Computed values

formula; space group; system; theory; remark; result
β-trisilicon tetranitride; -; nearest-neighbor O(N)–Hf(Si) pair, charge 0, spin 1/2, on the N site with 3 Si at a mean 1.73 Å, about Cs symmetry, nucleus: N with 3 Si at 1.73 to 1.75 Å, 3.21 Å from the atom with the most spin; DD-PBE0 on HSE06 geometries; this charge is never the stable one; "¹⁴N isotropic hyperfine coupling constant 20.1 MHz; ¹⁴N anisotropic hyperfine constant b (A∥ = a + 2b) 1.21 MHz; quadrupolar coupling constant C_Q for nitrogen-14 -2.19 MHz; Voronoi atomic spin population ρ 0.044 electrons"
tetragonal niobium trialuminide; I4/mmm, No. 139; D0₂₂, ideal tension in [111], relaxed transverse and shear stresses; RPBE; -; "Cauchy stress at 1% tensile strain 2.33 GPa; Cauchy stress at 2.5% tensile strain 5.52 GPa; Cauchy stress at 5% tensile strain 10.1 GPa; Cauchy stress at 7.5% tensile strain 13.9 GPa; Cauchy stress at 10% tensile strain 16.8 GPa; Cauchy stress at 12.5% tensile strain 18.6 GPa"
step Al(CH3)ClI* → AlClI* + CH3* on the θ phase of CuAl2, (101) facet, Al/Cu-terminated; -; -; harmonic transition-state theory on r²SCAN+rVV10//rev-vdW-DF2; the same calculation in rev-vdW-DF2 missed its lab check on barriers; "log10 k_fwd (s⁻¹) at 200 °C 5.6; log10 k_fwd (s⁻¹) at 300 °C 6.8; log10 k_fwd (s⁻¹) at 400 °C 7.6; base-10 logarithm of the per-site reverse rate constant in s⁻¹ at 300 °C and unit coverages 7.8; log10 of the reaction probability per incident gas molecule at 300 °C 0.0"
monoclinic ZrO2; P21/c; Au on Zr's site, net spin 1 μB at charge -2 and 0 μB at charge -3, in a metastable form at charge -3; r2SCAN; such energies were too low in their lab check; E_abs for electron photoemission to the conduction band from q = -3 (vertical) 2.55 eV
V2AlC; P63/mmc; W migration by the vacancy mechanism, on Al's site, paired with a vacancy of Al; optB86b-vdW on r²SCAN geometries; "not checked against measurements; activation energies built on it missed their lab check"; "barrier to migration parallel to the (001) plane 1.33 eV; energy of the highest solute–vacancy exchange transition state above the lowest-energy solute–vacancy pair 1.33 eV"
bare monoclinic-phase HfO2 (001) substrate; -; Cl atom (bonded to 2 Hf of the surface) of reacted AlCl3 (split into AlCl2 (on Hf and O) and Cl (on Hf)), at a coverage of 0.95/nm²; HSE06 ΔSCF on r²SCAN+rVV10 geometries; "its lab check passed, but had no case like this; the surface is metastable, as it has a lower form; other products may be lower"; Cl 2p3/2 core ionization energy (relative to the vacuum level of the surface with no adsorbate, calibrated using one experimental peak) 204.86 eV
the reaction SiH2I* → SiH2* + I* on Si-terminated HfSi(210) (axes b < c < a); -; -; rev-vdW-DF2; this method missed its lab check; activation barrier relative to the adsorbed reactant 0.00 eV
a-In-Ga-Zn-O (In:Ga:Zn = 2:2:1) containing an H_i defect; -; sample #6, 168 atoms; HSE06 + transition-state theory with r²SCAN prefactors; "a learned potential made the glass; the activation energy is too high, to judge by measurements; corrected for the glass's own relaxation"; "log10(D [cm²/s]) (q = +1, T = 100 °C) -16.6; log10(D [cm²/s]) (q = +1, T = 200 °C) -13.4; log10(D [cm²/s]) (q = +1, T = 300 °C) -11.4; log10(D [cm²/s]) (q = +1, T = 400 °C) -10.0"
single Bi atom adsorbed at an A-type, square-microfaceted step of Ag(111); -; -; transition-state theory on RPBE with r²SCAN+rVV10's prefactor; the same calculation in r2SCAN+rVV10 missed its lab check on barriers; "hopping rate per path for step descent at 25 °C 320 s⁻¹; hopping rate per path for step descent at 100 °C 26000 s⁻¹; hopping rate per path for step descent at 250 °C 4e+06 s⁻¹; hopping rate per path for step descent at 400 °C 6.4e+07 s⁻¹"
gaseous ethylene glycol; -; "O atom (bonded to H and C; O-C 1.42 Å), isolated gas-phase molecule"; all-electron r²SCAN ΔSCF on r²SCAN+rVV10 geometries; -; O 1s XPS peak shift in binding energy, referenced to O with 2 bonded H neighbours in H2O vapour -1.25 eV
a-InGaZnO4; -; "O atom (bonded to 2 In and 2 Zn; 3.44 Å from the defect) at interstitial H (charge +1; as a hydroxyl; nearest metals Zn at 2.6 Å, In at 2.6 Å, Ga at 2.6 Å, In at 2.7 Å and Zn at 2.8 Å)"; HSE06 on r²SCAN geometries; "such values missed their lab check; a learned potential made the glass; includes a lasting rearrangement of the glass; the sign means little, as η is near 1"; nuclear quadrupole coupling constant C_Q of ¹⁷O -3.37 MHz
surface reaction H2(a) → 2 H(a) on ruthenium (0001) precovered with 2.5 MeCp per square nanometre; -; cell cross-section 1.59 nm^2; RPBE//rev-vdW-DF2; -; "activation barrier for the back reaction starting from separately adsorbed products 0.80 eV; energy of the activated complex relative to the reactant in the gas phase -0.01 eV"
saturated AlN(10-10) with one Al–NH2 bond per topmost Al and one N–H bond per topmost N; -; "band of the N-C stretch of CH2 bonded to C and N (mixed with the N-C stretch of CH3 bonded to N; 2 modes per cell) at the reacting site after the step N-H* + Hf(NEtMe)4 → N-Hf(NEtMe)3* + HNEtMe, supercell cross-section 0.9 nm²"; r²SCAN+rVV10; "noisy force constants; the product may have lower forms"; "harmonic wave number of the lowest-energy mode in the band 1144 cm^-1; highest harmonic normal-mode frequency within the band 1168 cm^-1; harmonic frequency (E ⊥ surface) 1163 cm^-1; harmonic IR band position for light polarized parallel to the surface 1154 cm^-1"
cubic elemental tantalum; Im-3m, No. 229; diffusion of interstitial helium, helium pressure of 1 bar, dilute limit assumed, ignoring compound formation; RPBE + harmonic transition-state theory on rescaled r²SCAN geometries and vibrations; "not checked against measurements; rough, as the barrier is comparable to kT"; "log10 permeability in atoms/(m·s) at 100 °C -34.7; log10 permeability in atoms/(m·s) at 400 °C -12.0; log10 permeability in atoms/(m·s) at 800 °C -1.5"
orthorhombic zirconium disilicide; Cmcm, No. 63; vacancy-mediated lanthanum diffusion, Si-site substitution with a V_Si partner, c < a < b setting, rich conditions bounded by elemental references or zero vacancy formation energy, other phases neglected; PBEsol on r²SCAN geometries; "the same calculation in r2SCAN missed its lab check; diffusion in real samples may be far faster"; "Zr-rich activation energy for diffusion via equilibrium vacancies -0.40 eV; Si-rich activation energy for diffusion via equilibrium vacancies 0.74 eV"
zero-bias junction of FE Hf0.5Zr0.5O2(001) (Pca2_1) with N-terminated TiN(111) on both sides; -; abrupt-interface monodomain model, ordered alloy 8 cation planes thick, TiN (rock salt) epitaxially strained to the film, P vs. cubic fluorite, added H coverage of 1/2 per outermost cation at the upper interface, P toward the upper interface; r²SCAN+rVV10; not checked against measurements; average out-of-plane polar displacement of cations relative to anions in the bulk 0.29 Å
α-Al2O3; R-3c; C on O's site next to interstitial Cu, charge 0, spin 1/2, about C1 symmetry, nucleus: Cu with 1 C at 1.91 Å, 5 O at 2.04 to 2.10 Å and 2 Al at 2.21 to 2.23 Å, part of the defect and with the most spin; r²SCAN on HSE06 geometries; -; Voronoi atomic spin population ρ 0.389 electrons
amorphous gallium zinc oxide with an atomic Ga:Zn ratio of 2:1; -; "O atom (bonded to 1 Ga and 2 Zn; 3.15 Å from the defect) at an O vacancy with one H 2.3 Å away (charge -1; as H on metal; the missing O was bonded to 2 Ga and 1 Zn; the metals nearest to the vacant site are Zn at 1.2 Å, Ga at 1.7 Å, Ga at 2.5 Å, Ga at 3.0 Å and Ga at 3.1 Å)"; LAK on r²SCAN geometries; "such values missed their lab check; a learned potential made the glass; metals trap two of the electrons"; nuclear quadrupole coupling constant C_Q of ¹⁷O 4.87 MHz
α-cristobalite SiO2(101) with 4.9 single silanols per nm²; -; "band of the Si-O stretch of OH bonded to Si (mixed with the bend of OH bonded to Si; motion of the slab's own bonds; 5 modes per cell) at the reacting site before the step O-H* + GaMe3 → O-GaMe2* + CH4, 1.6 nm² cell"; PBEsol; "not checked against measurements; rough, from few k-points"; in-plane infrared intensity I_x + I_y per cell 610 km/mol
TiSi2O6 (amorphous); -; one CO2 molecule, at rest in the lowest-energy site of one cell, centered 3.05 Å from the nearest atom of the pristine glass, shortest O–O contact 3.04 Å; r²SCAN+rVV10; "a learned potential made the glass; for the intact gas, which may also react with the glass"; "guest harm. vib. freq. (7th highest, glass fixed) 70 cm^-1; guest harm. vib. freq. (8th highest, glass fixed) 50 cm^-1"
amorphous indium gallium zinc oxide with an atomic ratio of In:Ga:Zn = 10:1:1; -; "O atom (neighbours Zn at 1.92 Å (which has 4 O), In at 2.05 Å (5 O), In at 2.15 Å (6 O); 3.11 Å from the defect) at an O vacancy holding two H (charge 0; as two H on metals; the missing O was bonded to 2 Ga and 1 Zn; nearest metals Ga at 1.6 Å, Ga at 2.1 Å, Zn at 2.1 Å, Ga at 3.2 Å and In at 3.5 Å)"; HSE06 ΔSCF on r²SCAN geometries; "not checked against measurements; a learned potential made the glass; includes a lasting rearrangement of the glass"; core-electron binding energy shift ΔCEBE of O 1s from the O mean in the defect-free film -0.34 eV
Si at the coincidence interface between Ru(0001) and β-Si3N4(0001); -; A = 1.58 nm² per solute, coincidence lattice of 25:3 surface meshes, azimuthal rotation 30°, Si3N4 strained by 2.6% and 2.6%; RPBE; "the same calculation in r2SCAN missed its lab check; an idealized interface, with no sites tried inside the Si3N4; the fracture surfaces are metastable; includes a transfer of charge that parted faces wouldn't have"; effect of solute on work of separation, per solute atom, Rice-Wang (positive = cohesion-enhancing, negative = embrittling), Si3N4-side fracture surface carrying the solute 1.28 eV
zircon (ZrSiO4); -; P(Si) center, total magnetic moment 0 μB for q = +1 and 1 μB for q = 0; DD-r²SCAN; "one charge is never the lowest (negative U); such values missed their lab check"; "E_abs for electron photoemission to the conduction band from q = 0 (vertical) 2.03 eV; vertical emission energy for radiative capture of a hole by the defect in charge state 0 5.65 eV"
Al2O3 on In0.5Ga0.5As(001) (As-term.); -; "added F atom (bonded to 2 Al at 1.78 to 2.00 Å with an angle of 110°; 1.4 Å into the amorphous Al2O3 from the interface) at a regular As-As bond with added F (charge -1; 0.2 Å into the In0.5Ga0.5As from the interface) in a stack"; HSE06; "one small model of the interface; the alloy is an ordered stand-in; the passivant doesn't stay bonded at the defect"; IAO partial charge on F in the ground state -0.51 e
Ni(CH2CHCH2)2(ads) → Ni(CH2CHCH2)(CH2CHCH)(ads) + H(ads) on Ni-terminated δ-Ni2Si(100) (axes b < a < c), Cl-precovered at 5.7 nm⁻²; -; cell cross-section 1.05 nm^2; harmonic transition-state theory on optB88-vdW//rev-vdW-DF2; "the same calculation in rev-vdW-DF2 missed its lab check on clean surfaces' barriers; may be too fast, as any rise to the separated fragments isn't counted"; "log10 k_fwd (s⁻¹) at 200 °C 2.5; log10 k_fwd (s⁻¹) at 300 °C 4.3; log10 k_fwd (s⁻¹) at 400 °C 5.7; base-10 logarithm of the reaction probability per incident gas molecule at 300 °C, if not blocked by the layer -0.4"
amorphous In-Ga-Zn oxide (In:Ga:Zn = 5:1:3); -; "O atom (neighbours Zn at 1.92 Å (which has 4 O), Zn at 2.06 Å (4 O), In at 2.13 Å (5 O), In at 2.37 Å (6 O); 2.03 Å from the defect) at an O vacancy (charge +2; the missing O was bonded to 1 In and 3 Zn; nearest metals Zn at 2.2 Å, In at 2.2 Å, Zn at 2.3 Å, Zn at 2.3 Å and In at 2.8 Å)"; HSE06 ΔSCF on r²SCAN geometries; "not checked against measurements; a learned potential made the glass; without the cell's charged background, about 0.2 eV higher per unit of positive charge"; core-electron binding energy shift ΔCEBE of O 1s from the O mean in the defect-free film 0.72 eV
amorphous indium gallium zinc oxide with an atomic ratio of In:Ga:Zn = 5:1:6; -; "O atom (bonded to 2 In and 2 Ga; 3.62 Å from the defect) at an O vacancy holding one H (charge +1; as H on metal; the missing O was bonded to 3 In; nearest metals In at 2.1 Å, In at 2.3 Å, In at 2.5 Å, Zn at 3.4 Å and In at 3.5 Å)"; HSE06 on r²SCAN geometries; "such values missed their lab check; a learned potential made the glass"; nuclear quadrupole coupling constant C_Q of ¹⁷O 3.07 MHz
the reaction AlHF* → AlH* + F* on Al/Ru-terminated RuAl(110); -; -; rev-vdW-DF2; -; "Al-F bond length in the transition state (breaking bond) 2.71 Å; magnitude of the imaginary vibrational wavenumber at the saddle point, slab kept rigid 99 cm^-1; net Bader charge on the adsorbate in the activated complex -0.04 e; ZPE difference between transition state and initial state -0.04 eV"
monoclinic ordered Ga0.125Al0.875N; Cm, No. 8; Pt(Ga) center, chemically ordered alloy; r²SCAN with HSE06 band edges; "spin-orbit coupling matters here, and is left out; less sure for a partly filled d or f shell; the host's gap may be too narrow"; "(+/2+) double donor level above the valence band 0.78 eV; (+/2+) double donor level below the conduction band 4.45 eV; (0/+) donor level above the valence band 1.71 eV; (0/+) donor level below the conduction band 3.52 eV; (-/0) acceptor level above the valence band 2.99 eV; (-/0) acceptor level below the conduction band 2.24 eV"
gaseous Ru(CH3CH(CH3)O)Cl3; -; -; r²SCAN-D4//ωB97X-D3(BJ); -; E_T − E_S 15.2 kJ/mol
4H-carborundum; -; Co(Si) center, 4H, Si(h) site, charge state -2, 3 unpaired electrons; r²SCAN + T-matrix; "not checked against measurements; the defect's scattering is probably a little low; a charged defect's resonance can depend on the cell's size; leaves out scattering by the defect's spin or reorientation"; lowest phonon resonance frequency (sharp or broad resonance) in the scattering phase shifts 6.0 THz
4-atom W nanocluster on a bare rutile TiO2(110) support; -; best structure from the search, no reaction with the substrate; HSE06+D3(BJ)//r²SCAN+rVV10; "the same calculation in r2SCAN+rVV10 missed its lab check; the program warned about an electronic state; depends on the slab's thickness"; binding energy per atom relative to free atoms (positive = bound) 5.29 eV